* BAs3N in P1, no. 1, neutral nitrogen vacancy (VN): r2SCAN change of the net moment by a vacancy 0.00 μB
* MnCoSi4 in P4/mmm: r2SCAN bulk modulus 183 GPa
* Mn4GaB4 in Immm, no. 71: r2SCAN net magnetic moment 1.12 μB/atom
* NdRhO3 in P21/m: HSE06 (remark: 4f levels left out) computed least direct gap 2.45 eV, computed band gap with spin-orbit coupling 2.45 eV
* SrAl2Si3S10 in P4/mcc: r2SCAN+rVV10, for its lowest face surface energy 0.32 J/m², ionisation energy of the face 4.99 eV
* LiAlGeSiN4 in I-4, no. 82: r2SCAN computed least direct gap 4.36 eV
* Mn(SO4)(SeO3) in P-3, no. 147: r2SCAN+rVV10 net magnetic moment 0.00 μB/atom
* Co2SbAs in P-6m2: r2SCAN+rVV10 net magnetic moment 0.00 μB/atom
* Ti3Cd in Pm-3n: r2SCAN largest atomic moment 0.51 μB, magnetisation 0.00 T, size of the spin polarisation at Fermi level 0.00 %, lead of parallel spins over the best other order -13.9 meV per magnetic atom
* BaBi6O4(PO4)4 in P-1, no. 2: HSE06 static dielectric constant 33.1
* Mn3Pt4Ga in I4/mmm: r2SCAN bulk modulus 182 GPa
* SrRuGe in P4/nmm, no. 129: HSE06 computed band gap 0.00 eV
* Li2Bi2GaO5(OH)5 in P1, no. 1: r2SCAN+D4 formation energy -1.34 eV/atom
* Mg17RuMo6O36 in P1: HSE06 net magnetic moment 0.00 μB/atom
* La5Ni3Ga2Si3BrF in R3m, no. 160: r2SCAN+rVV10 (remark: the magnetic order is undecided) net magnetic moment 0.05 μB/atom
* Ag2BiCu4O8 in C2/m, no. 12: r2SCAN bulk modulus 120 GPa
* Ti4C3Cl in P6_3/mmc, no. 194: r2SCAN density 4.66 g/cm³, energy above competing phases 114 meV/atom, cohesive energy 6.42 eV/atom, states at Fermi level 0.42 per eV per atom
* Ti11IrO24 in C2, no. 5, (31-1) surface, on: cation: r2SCAN+U adsorption energy of CO on a metal or metalloid ion -2.41 eV, adsorption energy of H2O on a metal or metalloid ion -1.54 eV, adsorption energy of CO on a metal or metalloid ion less that of H2O -0.87 eV
* SiO2 in Im-3m: HSE06 computed band gap 7.24 eV; vs measured: SiO2 (phase not stated): band gap 8.8 eV
* Cs8Mo3O12(AsO4) in P1, no. 1: r2SCAN+U (remark: the magnetic order is undecided) net magnetic moment 0.04 μB/atom
* MgCd2Se3 in Imm2, no. 44, (132) surface: r2SCAN+rVV10 surface energy 0.53 J/m2
* Li8Cd4InSn2SbTe16 in P-4m2, no. 115: r2SCAN+rVV10 computed band gap 0.25 eV
* Pt2ZrAl in P6_3/mmc, no. 194, (11-23) surface: PBEsol surface energy 2.26 J/m2
* Y5Ni2 in C2/c, no. 15, (100) surface, nonmagnetic calculation: r2SCAN work function 2.87 eV
* Ta3Co3Sb4 in I-43d, no. 220: r2SCAN+rVV10 computed band gap 0.65 eV
* BeV2O6 in P-1, no. 2: r2SCAN+U shear modulus 20 GPa, Young's modulus 48 GPa
* Ba3Te2O9 in P6_3/mmc, no. 194: r2SCAN net magnetic moment 0.00 μB/atom
* Ti2Ir3Al in P-3m1, (11-20) surface: r2SCAN work function 4.66 eV
* Al2SnO4 in Cm, no. 8: r2SCAN density 4.12 g/cm³, cohesive energy 5.70 eV/atom
* Mo3Si4 in I4/mmm, no. 139: r2SCAN volume 13.7 Å³/atom
* ordered Ga0.5Al1.5O3 in Pc, no. 7: r2SCAN volume 8.8 Å³/atom
* barium hexafluorotitanate in R-3, no. 148: r2SCAN density 4.42 g/cm³, cohesive energy 5.47 eV/atom